Computed values

BiY₂LuO₆ (R3) was studied in DFT-HSE06, where its theoretical min. direct gap equals 4.38 eV, its density ρ equals 7.42 g/cm3 and its energy relative to competing phases equals 79 meV atom⁻¹. Be₆As₃P (P4₂/nmc) was studied in diffusion Monte Carlo on cohesion (with LDA's fixed nodes), where its cohesive energy E_coh from diffusion quantum Monte Carlo equals 3.38 eV per atom. Au₂Rb₂Sb (P3̄m1) was studied in DFT-r2SCAN, where its density ρ equals 6.57 g/cm3, its energy relative to competing phases equals 43 meV atom⁻¹ and its cohesive energy per atom equals 2.65 eV per atom. Within DFT-r2SCAN, Pt₃Ni₂Li₁₀Sb₅ (C2) is found to have a total magnetic moment per atom of 0.00 μB/atom. RbPO3 (C2221) was studied in DFT-r2SCAN, where its total magnetic moment per atom equals 0.00 μB/atom. Ag₃Rb₃F₁₃ (P1) (metal: Li) was studied in DFT-r2SCAN, where its reduction potential vs. Li equals 6.11 V and its Q_red (first step, Li uptake) equals 31 mAh/g. orthorhombic PbCsCl₃ (Pnma) was studied in r2SCAN+rVV10, where its total magnetic moment per atom equals 0.00 μB/atom. Pt₂YAs (Pnma) was studied in DFT-r2SCAN, where its density ρ equals 12.30 g/cm3, its energy relative to competing phases equals 74 meV atom⁻¹, its cohesive energy per atom equals 5.65 eV per atom and its DOS at EF equals 0.14 per eV per atom. Sn₃Zr₅Sb (P6₃/mcm) was studied in DFT-r2SCAN, where its average volume per atom equals 22.4 Å³ per atom. RbMn2F8 (P2/m) was studied in r2SCAN+U, where its density ρ equals 3.21 g/cm3 and its energy relative to competing phases equals 22 meV atom⁻¹. Cs₂CeP₂O₈ (P3̄) was studied in DFT-r2SCAN, where its density ρ equals 3.74 g/cm3 and its cohesive energy per atom equals 5.46 eV per atom. LiNi5Si2 (R-3m) was studied in DFT-r2SCAN, where its total magnetic moment per atom equals 0.00 μB/atom. MnCs₃F₇ (P4/mbm) was studied in r2SCAN+U (remark: the magnetic order is undecided), where its maximum local magnetic moment equals 2.50 μ_B and its Js equals 0.16 T. Within DFT-r2SCAN, MnAgSi₂O₆ (C2/c) is found to have a total magnetic moment per atom of 0.40 μB/atom. Within optB86b-vdW, AuAgTl₂S₂ (P1̄) is found to have an average volume per atom of 25.6 Å³ per atom. Within DFT-r2SCAN, CuYbSi (P6₃/mmc) is found to have a modulus of rigidity of 49 GPa and a modulus of elasticity in tension of 121 GPa.